HSE06 hybrid DFT gives an unsaturated Si bond (backing atoms Ge, Ge, Si) in the vicinity of the boundary between HfO2/SiO2 and Si0.75Ge0.25(001) constrained to the Si in-plane lattice parameter (0.6 Å into the Si0.75Ge0.25 from interface 4, the lower (001) face of Si0.75Ge0.25 against SiO2, total charge 0, reaction: Si• + HCl → Si-Cl + H) (remark: one path at one site in one model; not checked against measurements) a reaction energy from separated reactants to separated products of 1.52 eV. HISS gives a Ge dangling bond (backed by two Si and one Ge) near the interface of SiO2 on relaxed Si0.25Ge0.75(001) (1.4 Å into the Si0.25Ge0.75 from interface 1, total charge 0, reaction: Ge• + HF → Ge-F + H) (remark: one path at one site in one model; not checked against measurements) a reaction energy from separated reactants to separated products of 1.29 eV. r2SCAN meta-GGA gives a N3≡Ga• dangling bond near the SiO2/Al0.25Ga0.75N polar-face interfaces (0.6 Å into the Al0.25Ga0.75N from interface 1, the metal face, (0001), of Al0.25Ga0.75N against SiO2, total charge 0, reaction: Ga• + HCl → Ga-Cl + H) (remark: one path at one site in one model; may include a change elsewhere in the stack; not checked against measurements) a reaction energy from separated reactants to separated products of 0.03 eV. RPBE predicts that a Si-centred dangling bond with O₂Si back-bonds near the interface of SiO2 grown on Si(110) (1.4 Å into the amorphous SiO2 from interface 1, total charge 0, reaction: Si• + HF → Si-F + H) (remark: one path at one site in one model; not checked against measurements) has a reaction energy from separated reactants to separated products of -0.21 eV. RPBE predicts that As_2O≡Ga• near Al2O3 on cation-terminated In0.5Ga0.5As(001) (0.5 Å into the In0.5Ga0.5As from interface 1, the upper cation-terminated (001) face of In0.5Ga0.5As against Al2O3, total charge 0, reaction: Ga• + HCl → Ga-Cl + H) (remark: one path at one site in one model; an end point may not be fully relaxed; not checked against measurements) has a reaction energy from separated reactants to separated products of 1.16 eV. HISS gives an N dangling bond (backed by two Si) near the interface of Si3N4 on the polar faces of GaN (1.8 Å into the amorphous Si3N4 from interface 2, the N face, (000-1), of GaN against Si3N4, total charge 0, reaction: N• + H2 → N-H + H) (remark: one path at one site in one model; an end point may not be fully relaxed; not checked against measurements) a reaction energy from separated reactants to separated products of -0.26 eV. LC-ωPBE gives a near-interface Ge dangling bond backed by three Ge, Al2O3 on Ge(001) (0.6 Å into the Ge from interface 2, the lower (001) face of Ge against Al2O3, total charge 0, reaction: Ge• + HCl → Ge-Cl + H) (remark: one path at one site in one model; not checked against measurements) a reaction energy from separated reactants to separated products of 1.69 eV. HSE06 hybrid DFT predicts that a near-interface Si dangling bond backed by three Si, HfO2 on Si(001) (0.7 Å into the Si from interface 2, the lower (001) face of Si against HfO2, total charge 0, reaction: Si• + HF → Si-F + H) (remark: one path at one site in one model; a carrier stays in the bands, so the reacting atoms have another charge; not checked against measurements) has a reaction energy from separated reactants to separated products of -0.08 eV. LC-ωPBE gives near-interface trivalent silicon (two Si back bonds, one O back bond), Hf0.5Zr0.5O2/SiO2 bilayer on Si(001) (0.6 Å into the Si from interface 1, the upper (001) face of Si against SiO2, total charge 0, reaction: Si• + H2 → Si-H + H) (remark: one path at one site in one model; the same calculation in HSE06 missed its lab check) a reaction energy from separated reactants to separated products of 0.89 eV. r2SCAN+rVV10 gives a Ga dangling bond (backed by two Sb and one O) near the interface of Al2O3 on Ga-terminated GaSb(001) (0.2 Å into the GaSb from interface 1, the upper cation-terminated (001) face of GaSb against Al2O3, total charge 0, reaction: Ga• + HF → Ga-F + H) (remark: one path at one site in one model; an end point may not be fully relaxed; not checked against measurements) a reaction energy from separated reactants to separated products of 0.62 eV. r2SCAN meta-GGA predicts that a Ge dangling bond (backed by three O) near the interface of nitrided GeO2 on Ge(001) (5.1 Å into the amorphous GeO2 from interface 1, total charge 0, reaction: Ge• + HCl → Ge-Cl + H) (remark: one path at one site in one model; not checked against measurements) has a reaction energy from separated reactants to separated products of 0.79 eV. r2SCAN+rVV10 gives a Ge dangling bond (backed by three Ge) near the interface of HfO2 on Ge(001) (0.7 Å into the Ge from interface 2, the lower (001) face of Ge against HfO2, total charge 0, reaction: Ge• + H2 → Ge-H + H) (remark: one path at one site in one model; an end point may not be fully relaxed; not checked against measurements) a reaction energy from separated reactants to separated products of 1.49 eV.